Computed values

formula & space group & measured & method & heat of formation [eV atom⁻¹] \\
\hline
Fe$_2$CrV$_3$O$_{12}$ & P-1, no. 2 & - & r²SCAN+U & -2.17 \\
Rb$_6$Fe$_6$SnSi$_{17}$O$_{48}$ & P1, no. 1 & - & r²SCAN+U & -2.71 \\
TiW2O6 & P21/c & - & DFT (r2SCAN) & -2.48 \\
Mg$_2$P$_3$Br & C2/c, no. 15 & - & DFT (r2SCAN) & -0.76 \\
GdO & P6$_3$/mmc, no. 194 & - & r²SCAN+rVV10 & -3.13 \\
Zr$_{16}$Cd$_5$Ga$_5$N$_8$ & R3m, no. 160 & - & DFT (r2SCAN) & -1.11 \\
HfPd$_7$ & Fm-3m, no. 225 & - & DFT (r2SCAN) & -0.44 \\
Zn$_2$Al & P4/nmm, no. 129 & - & DFT (r2SCAN) & 0.02 \\
Ta$_2$O$_5$ & C2/m, no. 12 & Ta2O5 (phase not stated): formation enthalpy -2060 kJ/mol & DFT (r2SCAN) & -3.05 \\
Li$_4$Ta$_7$PoO$_{22}$ & P1, no. 1 & - & r²SCANh & -2.74 \\
Y$_2$Te$_2$S & R-3m, no. 166 & - & DFT (r2SCAN) & -1.79 \\
LiHgSi3B3O12 & P-1 & - & DFT (r2SCAN) & -2.52 \\
In$_5$N$_4$ & R3m, no. 160 & - & r²SCAN+rVV10 & -0.10 \\
V2W3O14 & R-3m & - & r²SCAN+U+rVV10 & -2.11 \\
VMoO$_5$ & Pnma, no. 62 & - & DFT (r2SCAN) & -2.28 \\
DyOBr & P4/nmm, no. 129 & - & DFT (r2SCAN) & -3.27 \\